First-principles data

intermetallic Fe5Sn (space group P-3m1) by DFT (r2SCAN) → largest atom-resolved magnetic moment 2.87 Bohr magnetons, saturation magnetisation μ_0M_s 1.93 T, unsigned degree of spin polarisation at E_F 36 %, lowest energy among non-FM spin configurations, referenced to FM 70 meV per magnetic atom
LaMn3AlN4 (space group I41/a) by hybrid DFT (HSE06) → largest atom-resolved magnetic moment 3.82 Bohr magnetons, saturation magnetisation μ_0M_s 0.00 T, lowest energy among non-FM spin configurations, referenced to FM -454 meV per magnetic atom
AgIn6Ti16Se32 (silver indium titanium selenide) (space group R3m) by DFT (r2SCAN) (remark: the magnetic order is undecided) → largest atom-resolved magnetic moment 1.14 Bohr magnetons, saturation magnetisation μ_0M_s 0.03 T, lowest energy among non-FM spin configurations, referenced to FM -5 meV per magnetic atom
MnRhO2(SeO3) (space group P-1) by r2SCAN+U+rVV10 → largest atom-resolved magnetic moment 3.28 Bohr magnetons, saturation magnetisation μ_0M_s 0.00 T, lowest energy among non-FM spin configurations, referenced to FM -26 meV per magnetic atom
intermetallic TiVMn2 (space group Fm-3m) by DFT (r2SCAN) → largest atom-resolved magnetic moment 1.95 Bohr magnetons, saturation magnetisation μ_0M_s 0.19 T, unsigned degree of spin polarisation at E_F 67 %
HoMn2Si2 (space group I4/mmm) by DFT (r2SCAN) (remark: 4f moments left out) → largest atom-resolved magnetic moment 2.35 Bohr magnetons, saturation magnetisation μ_0M_s 0.00 T, unsigned degree of spin polarisation at E_F 0.00 %, lowest energy among non-FM spin configurations, referenced to FM -30 meV per magnetic atom [experiment: saturation moment per atom = 1.33 μB (ThCr2Si2 type, powder, 4.2 K, at 20 kOe, Faraday method)]
Mn2MoF7 (manganese molybdenum fluoride) (space group C2221) by hybrid DFT (HSE06) → largest atom-resolved magnetic moment 4.27 Bohr magnetons, saturation magnetisation μ_0M_s 0.00 T, lowest energy among non-FM spin configurations, referenced to FM -24 meV per magnetic atom
FeScAl2N4 (iron scandium aluminum nitride) (space group Pc) by DFT (r2SCAN) → largest atom-resolved magnetic moment 3.55 Bohr magnetons, saturation magnetisation μ_0M_s 0.00 T, lowest energy among non-FM spin configurations, referenced to FM -54.2 meV per magnetic atom
Cr5O12 (chromium oxide) (space group R-3) by r2SCAN+U → largest atom-resolved magnetic moment 2.28 Bohr magnetons, saturation magnetisation μ_0M_s 0.00 T, lowest energy among non-FM spin configurations, referenced to FM -16 meV per magnetic atom
Mn3Co2Ge5 (manganese cobalt germanide) (space group P6/mmm) by DFT (r2SCAN) → largest atom-resolved magnetic moment 2.38 Bohr magnetons, saturation magnetisation μ_0M_s 0.18 T, unsigned degree of spin polarisation at E_F 3 %, lowest energy among non-FM spin configurations, referenced to FM -12 meV per magnetic atom
CaRu2Si (space group Pmma) by DFT (r2SCAN) (remark: the magnetic order is undecided) → largest atom-resolved magnetic moment 0.97 Bohr magnetons, saturation magnetisation μ_0M_s 0.28 T, unsigned degree of spin polarisation at E_F 22 %, lowest energy among non-FM spin configurations, referenced to FM 3.4 meV per magnetic atom
NaGaCr2O4 (sodium gallium chromium oxide) (space group P-3m1) by r2SCAN+U → largest atom-resolved magnetic moment 2.41 Bohr magnetons, saturation magnetisation μ_0M_s 0.00 T, unsigned degree of spin polarisation at E_F 0.00 %, lowest energy among non-FM spin configurations, referenced to FM -26 meV per magnetic atom